Simulation summary

compound & symmetry & case & method & result \\
\hline
PdNiSi2 & Pmn21 & -2.4% biaxial strain in the (010) plane & PBEsol & first-shell Ni bond distance (max.) 2.883 Å; out-of-plane strain normal to (010) 2.720 % \\
NiHfSi2 & Pmn21 & uniaxially strained by -1.5% along [100] & PBE & first-shell Ni bond distance (max.) 2.642 Å; mean transverse normal strain 0.598 % \\
Ni2Pt2GeSi3 & Pm & under biaxial strain of -0.8% in the (001) plane & PBEsol & first-shell Ni bond distance (max.) 2.947 Å; out-of-plane strain normal to (001) 0.886 % \\
Ni2Co3Si10 & C2/m & uniaxially strained by -3% along [010] & PBE & first-shell Ni bond distance (max.) 2.360 Å; mean transverse normal strain 0.997 % \\
Ni3Al4 & C2/m & -2% uniaxial strain along [010] & PBEsol & first-shell Ni bond distance (max.) 2.480 Å; mean transverse normal strain 0.703 % \\
NiRuGe2 & Pmc21 & - & r2SCAN & first-shell Ni bond distance (max.) 2.482 Å \\
Pt5NiGe2Si2 & Cm & -1% biaxial strain in the (001) plane & LDA & first-shell Ni bond distance (max.) 2.710 Å; out-of-plane strain normal to (001) 1.001 % \\
orthorhombic NiGe & - & external pressure of 3 GPa & PBE & first-shell Ni bond distance (max.) 2.792 Å; ΔV/V0 -2.113 % \\
RuNi2Cu2 & C2/m & -3% biaxial strain in the (100) plane & PBEsol & first-shell Ni bond distance (max.) 2.627 Å; out-of-plane strain normal to (100) 3.781 % \\
FePt3Ni2 & Pmmm & +1.5% biaxial strain in the (001) plane & PBE & first-shell Ni bond distance (max.) 2.758 Å; out-of-plane strain normal to (001) -1.067 % \\
Ni3B & Pnma & external pressure of 3 GPa & r2SCAN & first-shell Ni bond distance (max.) 2.023 Å; ΔV/V0 -1.166 % \\
Cu5Ni & C2/m & under biaxial strain of -0.75% in the (001) plane & PBEsol & first-shell Ni bond distance (max.) 2.519 Å; out-of-plane strain normal to (001) 0.539 % \\
NiTiGe2 & Pmn21 & - & r2SCAN & first-shell Ni bond distance (max.) 2.718 Å \\
NiPtSi2 & Pmc21 & under biaxial strain of +1.6% in the (010) plane & PBE & first-shell Ni bond distance (max.) 2.868 Å; out-of-plane strain normal to (010) -1.607 % \\
Ni3CoHf2Si4 & C222 & - & PBE & first-shell Ni bond distance (max.) 2.269 Å \\
Ni3CoSi8 & Cmmm & under biaxial strain of +1% in the (001) plane & PBEsol & first-shell Ni bond distance (max.) 2.355 Å; out-of-plane strain normal to (001) -0.667 % \\
NiTiSi2 & Pmn21 & under biaxial strain of +1.6% in the (001) plane & PBEsol & first-shell Ni bond distance (max.) 2.514 Å; out-of-plane strain normal to (001) -1.008 % \\
CoPt7Ni6 & C2/m & +1.5% uniaxial strain along [001] & LDA & first-shell Ni bond distance (max.) 2.688 Å; mean transverse normal strain -0.550 % \\
YNiC2 & Amm2 & -1% biaxial strain in the (001) plane & r2SCAN & first-shell Ni bond distance (max.) 1.980 Å; out-of-plane strain normal to (001) 0.733 % \\
Pt2CoNi & Cmmm & under biaxial strain of -2% in the (010) plane & PBEsol & first-shell Ni bond distance (max.) 2.619 Å; out-of-plane strain normal to (010) 2.322 % \\
Ni2PtTiSi4 & Pm & uniaxially strained by +0.75% along [001] & PBEsol & first-shell Ni bond distance (max.) 2.450 Å; mean transverse normal strain -0.350 % \\
NiRu3 & Immm & - & PBEsol & first-shell Ni bond distance (max.) 2.749 Å \\
LaNiAl2 & Cmmm & -0.75% biaxial strain in the (001) plane & PBEsol & first-shell Ni bond distance (max.) 2.492 Å; out-of-plane strain normal to (001) 0.521 % \\
NiSi & Pmmn & under biaxial strain of +2.4% in the (001) plane & PBE & first-shell Ni bond distance (max.) 2.714 Å; out-of-plane strain normal to (001) -1.173 % \\
Ni4PdCoFe2 & Pmmm & uniaxially strained by -0.75% along [010] & PBEsol & first-shell Ni bond distance (max.) 2.556 Å; mean transverse normal strain 0.264 % \\
CoPt3Ni2Cu6 & Pmm2 & -2.4% biaxial strain in the (100) plane & PBEsol & first-shell Ni bond distance (max.) 2.700 Å; out-of-plane strain normal to (100) 2.843 % \\
IrNiSi2 & Pmm2 & - & PBEsol & first-shell Ni bond distance (max.) 2.906 Å \\
Ga3Ni5 & Cmmm & uniaxially strained by +2% along [001] & PBEsol & first-shell Ni bond distance (max.) 2.650 Å; mean transverse normal strain -0.699 % \\
TiNiSi4 & Amm2 & - & r2SCAN & first-shell Ni bond distance (max.) 2.736 Å \\
Co3NiSi8 & C2/m & +0.5% biaxial strain in the (001) plane & PBEsol & first-shell Ni bond distance (max.) 2.336 Å; out-of-plane strain normal to (001) -0.512 % \\
NiCo2Fe & C2/m & uniaxially strained by +3% along [010] & PBE & first-shell Ni bond distance (max.) 2.570 Å; mean transverse normal strain -1.003 % \\
Mn3Ni3Sn2 & Amm2 & -2.4% biaxial strain in the (001) plane & PBEsol & first-shell Ni bond distance (max.) 2.973 Å; out-of-plane strain normal to (001) 2.534 % \\